First-principles data

Calculations on substitutional Ga on the Ta site in TaTe4 (tantalum tetratelluride) [C2/c] (1 out of 6) with optB88-vdW (remark: doubtful: it includes the strain energy of another functional's geometry) yield an energy of substitution of 1.76 eV.